r2SCAN+rVV10 predicts that CoNi2Al4 (R-3m) has a heat of formation of -0.6 eV per atom.
r²SCAN gives In2Al2GaAs4Sb (Imm2) a heat of formation of -0.4 eV per atom.
r²SCAN gives Fe2Co5Si (Pbam) a heat of formation of -0.2 eV per atom.
GGA-PBEsol predicts that zircon-type LuVO4 (I41/amd) has a heat of formation of -3.1 eV per atom.
OFR2 predicts that Ag3Au3Sn4Sb4 (P-1) has a heat of formation of 0.0 eV per atom.
GGA-PBEsol predicts that Pb2TeO5 (C2/m) has a heat of formation of -1.0 eV per atom.
r2SCAN+D3(BJ) predicts that InSb2S4Cl (C2/m) has a heat of formation of -0.7 eV per atom.
r2SCAN+SOC gives LaPdCuSn2 (P21/m) (remark: doubtful: it includes the strain energy of another functional's geometry) a heat of formation of -0.7 eV per atom.
r²SCAN gives Ca3PdGa3Ge2 (P-62m) a heat of formation of -0.7 eV per atom.
HSE gives Cs3RbOBr2 (Immm) a heat of formation of -1.5 eV per atom.
SevenNet-0 (machine-learned potential) gives AgZnInSe3 (Cm) a heat of formation of -0.5 eV per atom.
OFR2 gives TaAu5 (P4/mmm) (remark: doubtful: it includes the strain energy of another functional's geometry) a heat of formation of 0.0 eV per atom.
r2SCAN+SOC predicts that Zr3Pt2AuAl3 (P-62m) has a heat of formation of -1.0 eV per atom.
r2SCAN+rVV10 gives K2CrOF5 (Cmcm) a heat of formation of -2.8 eV per atom.
r²SCAN predicts that Mg2AgInS4 (Cm) has a heat of formation of -1.1 eV per atom.
r²SCAN predicts that FeCo3Ni2 (P-1) has a heat of formation of 0.0 eV per atom.